DFT results

When tetragonal CaTiN2 in No. 141 is calculated with PBEsol, the electronic density of states near the Fermi level (within about 0.2 eV) is 0.050 states/eV per atom.
We ran LDA on MgZnGa in P63/mmc and found that its electronic density of states near the Fermi level (within about 0.2 eV) is 0.319 states/eV per atom.
When Pd2CuIn in P4/mmm (-1% biaxial strain in the (110) plane) is calculated with TM, the electronic density of states near the Fermi level (within about 0.2 eV) is 0.212 states/eV per atom and the average Fermi velocity is 6.336 10⁵ m/s.
When rhombohedral Sc3S in No. 167 is calculated with mBEEF (remark: doubtful: the average over energy may be far from the value at the Fermi level itself, and can even change the other way), the electronic density of states near the Fermi level (within about 0.2 eV) is 1.142 states/eV per atom.
We ran r2SCAN on NiAu3 in I4/mmm (remark: doubtful: the average over energy may be far from the value at the Fermi level itself, and can even change the other way) and found that its electronic density of states near the Fermi level (within about 0.2 eV) is 0.550 states/eV per atom.
When tetragonal TaFeNi2 in No. 123 is calculated with OFR2, the electronic density of states near the Fermi level (within about 0.2 eV) is 0.601 states/eV per atom, the average Fermi velocity is 2.011 10⁵ m/s, the spin polarisation near the Fermi level is -85.44 % and the largest on-site spin moment is 1.036 μB.
We ran HSE06 on trigonal LaCu2As2 in No. 164 and found that its electronic density of states near the Fermi level (within about 0.2 eV) is 0.449 states/eV per atom.
When rhombohedral NbSi4C5 in No. 160 is calculated with LAK, the electronic density of states near the Fermi level (within about 0.2 eV) is 0.289 states/eV per atom.
When hexagonal W4GaGeC2 in No. 187 is calculated with r2SCAN, the electronic density of states near the Fermi level (within about 0.2 eV) is 0.442 states/eV per atom.
We ran optB86b-vdW on tetragonal YFeIrSi2 in No. 119 (biaxially strained by +2% in the (001) plane) and found that its electronic density of states near the Fermi level (within about 0.2 eV) is 0.412 states/eV per atom.
We ran PBEsol on L12 AuCu3 in Pm-3m (+1.2% shear strain between [001] and [110]) and found that its electronic density of states near the Fermi level (within about 0.2 eV) is 0.295 states/eV per atom, its average Fermi velocity is 8.483 10⁵ m/s, its strain energy E_s is 0.284 meV/atom and its tangential stress is 0.795 GPa.
We ran SCAN on Cd3SbBr3 in Pm-3m and found that its electronic density of states near the Fermi level (within about 0.2 eV) is 0.138 states/eV per atom.
We ran rSCAN on tetragonal Hf3Ge2 in No. 127 (biaxially strained by -1.2% in the (001) plane) and found that its electronic density of states near the Fermi level (within about 0.2 eV) is 0.593 states/eV per atom.
We ran r2SCAN-L on tetragonal tungsten carbide (WC) in No. 129 and found that its electronic density of states near the Fermi level (within about 0.2 eV) is 0.486 states/eV per atom and its average Fermi velocity is 6.842 10⁵ m/s.
We ran PBEsol on cubic terbium monotelluride (TbTe) in No. 225 (remark: doubtful: the cells may be in different spin or electronic states, so their differences needn't come from the stated change) and found that its electronic density of states near the Fermi level (within about 0.2 eV) is 4.593 states/eV per atom, its average Fermi velocity is 0.710 10⁵ m/s, its spin polarisation near the Fermi level is -91.50 % and its largest on-site spin moment is 5.519 μB.
When tetragonal Ta5Mn4Ni in No. 123 (under an applied pressure of 8 GPa) is calculated with PBEsol, the electronic density of states near the Fermi level (within about 0.2 eV) is 0.560 states/eV per atom.
We ran r2SCAN+rVV10 on trigonal ZrNbI6 in No. 162 (remark: doubtful: a missing or small moment may come from starting with too little spin, or none) and found that its electronic density of states near the Fermi level (within about 0.2 eV) is 0.919 states/eV per atom.
When CrRh3 in Pm-3m is calculated with PBEsol, the electronic density of states near the Fermi level (within about 0.2 eV) is 0.908 states/eV per atom, the average Fermi velocity is 4.959 10⁵ m/s, the spin polarisation near the Fermi level is 39.12 %, the largest on-site spin moment is 1.673 μB, the magnetocrystalline anisotropy energy (MAE, easy axis positive) is 0.000 meV/atom and the magnetocrystalline anisotropy constant K (K > 0 for an easy axis) is 0.000 MJ/m³.
Experimentally, UAsTe (I4/mmm) has an ordered moment of 1.29 μB (for U, neutron diffraction). When tetragonal UAsTe in No. 139 is calculated with PBEsol+SOC (remark: doubtful), the electronic density of states near the Fermi level (within about 0.2 eV) is 1.856 states/eV per atom, the largest on-site spin moment is 1.390 μB and the maximum absolute local orbital moment is 2.133 μB.
When UPdAl in P-62m is calculated with PBEsol, the electronic density of states near the Fermi level (within about 0.2 eV) is 1.888 states/eV per atom, the spin polarisation near the Fermi level is 68.74 % and the largest on-site spin moment is 1.821 μB.
When cubic Y4NO3 in No. 221 is calculated with GAM, the electronic density of states near the Fermi level (within about 0.2 eV) is 0.346 states/eV per atom, the G_VRH is 85.70 GPa, the Hill-averaged Young's modulus is 212.2 GPa, the elastic constant C11 is 273.5 GPa, the elastic constant C12 is 65.78 GPa and the elastic constant C44 is 75.36 GPa.
When trigonal TiNb3C2P2 in No. 156 is calculated with PBEsol, the electronic density of states near the Fermi level (within about 0.2 eV) is 0.271 states/eV per atom.
When cubic TiFe4In in No. 216 is calculated with HSE06 (remark: doubtful), the electronic density of states near the Fermi level (within about 0.2 eV) is 0.543 states/eV per atom, the spin polarisation near the Fermi level is -67.15 % and the largest on-site spin moment is 2.885 μB.
When tetragonal MoCo4Al5 in No. 123 (biaxially strained by -1.2% in the (001) plane) is calculated with WC, the electronic density of states near the Fermi level (within about 0.2 eV) is 0.597 states/eV per atom.